DFT results

[DFT-r2SCAN] Ti4Sb3 (I-43d): elongation of the equilibrium shape = 1, flatness of the equilibrium shape = 1, mean surface energy of the equilibrium shape = 1.14 J/m², formation energy of a 5 nm particle = -0.364 eV per atom, sphericity of the equilibrium shape = 0.98
[DFT-PBEsol] Hf4NiGe4 (Pnma, #62): net magnetic moment = 0.0 μB per atom
[DFT-r2SCAN] CuInTe2 (I-42d), neutral Cu vacancy, Cu-rich: formation energy = 0.2 eV
[DFT-r2SCAN] Ta6MoFe (Pm-3): volume = 17 Å³ per atom
[DFT-r2SCAN] ordered Hf0.75Zr0.25O2 (P-1, #2), V(O)^{0}, μ_O at the O-rich limit: formation energy = 6.7 eV
[r2SCANh] BeSiAsP (Cc): net magnetic moment = 0.0 μB per atom
[DFT-r2SCAN] Rb24La7ReSb16O48 (Cm, #8): density = 4.84 g/cm³, energy above competing phases = 40 meV/atom, cohesive energy = 4.44 eV/atom
[DFT-HSE06] La2Al4O9 (Pbam, #55): calculated least direct gap = 5.37 eV, calculated band gap with spin-orbit coupling = 5.32 eV, density = 4.84 g/cm³, energy above competing phases = 102 meV/atom
[DFT-r2SCAN] ZrNiSb (F-43m, #216): bulk modulus = 133 GPa
[the study of doping limits (r2SCAN, against HSE06's band edges)] Zn2GeSiAs4 (I-4): n-type doping limit below the conduction-band bottom = 0.297 eV, p-type doping limit above the valence-band top = -0.31 eV
[r2SCAN0] AgBiF4 (P4/mmm): calculated least direct gap = 5.05 eV, density = 7.23 g/cm³, energy above competing phases = 16 meV/atom
[DFT-r2SCAN] MnRuAs2 (Pmn21, #31): density = 8.08 g/cm³, energy above competing phases = 55 meV/atom, cohesive energy = 4.18 eV/atom, states at Fermi level = 0.47 per eV per atom